Computed values

Ge7Si in P-43m was studied in PET-OMat-S (machine-learned potential), where its bulk modulus equals 58 GPa.